{"compound": "Cu2GeSe3", "space_group": "Cc, No. 9", "method": "DFT-HSE06", "maximum directional lattice thermal conductivity κ_lat at room temperature (BTE with HSE06 force constants) [W/(m K)]": 3.28}
{"compound": "MgZrO3", "space_group": "R3c", "method": "DFT-HSE06", "maximum directional lattice thermal conductivity κ_lat at room temperature (BTE with HSE06 force constants) [W/(m K)]": 11.12}